Computed values

r2SCAN+rVV10 and r2SCAN predicts that Se1 Te2 in R3m has a stiffness matrix element C11 of 68.6 GPa, a stiffness matrix element C12 of 22.0 GPa, a stiffness matrix element C13 of 14.1 GPa, a stiffness matrix element C33 of 32.2 GPa, a stiffness matrix element C44 of 6.8 GPa and a stiffness matrix element C14 of -1.5 GPa.